Calculations on an O vacancy with added NH near the interface of amorphous HfO2 on amorphous SiO2 (5.5 Å into the amorphous SiO2 from interface 1) with hybrid DFT (HSE06) (remark: one site in one model; shallow levels aren't counted) yield a preferred charge state for a Fermi level at the valence band top of amorphous HfO₂ of 2 e and a stable defect charge for the Fermi level at the bottom of the conduction band of amorphous HfO₂ of 0.00 e.
With HISS, we obtain for oxygen vacancy (V_O) close to the interface between amorphous HfO₂ and amorphous Al₂O₃ (0.9 Å into the amorphous HfO2 from interface 1) (remark: one site in one model; shallow levels aren't counted; the defect moves or rebonds away from this site; a lower structure may be missing) a preferred charge state for a Fermi level at the valence band top of amorphous HfO₂ of 2 e and a stable defect charge for the Fermi level at the bottom of the conduction band of amorphous HfO₂ of 0.00 e.